DFT results

antipolar orthorhombic ZrO₂ (Pbca) with 3.12% N substitution on the anion sublattice and 1.56% compensating vacancies on the O sublattice, clamped to the polar phase's (001) plane at +2% biaxial strain, in its own lowest orientation, Zr32O61N2 cell by PBEsol (remark: not checked against measurements) => energy relative to the polar Pca21 film -19.1 meV per formula unit